At the PBEsol level, LiCaSnNbO6 in F-43m (remark: doubtful) shows a hole effective mass (harmonic mean over directions) of 1.374 m_e.